Computed values

HSE06-D3(BJ) on r2SCAN+rVV10 geometries run on bilayer WSSe in AbA/AbA stacking with the S planes facing (bottom layer Se-W-S, top layer S-W-Se, read upward), under a vertical pressure of 1 GPa, sites lettered from the bottom, anions in capitals (remark: not checked against measurements; sensitive to the layer spacing, which this method didn't relax) finished: ΔE (ΔH under pressure) vs. AbA BcB stacking = 166.87 meV per unit cell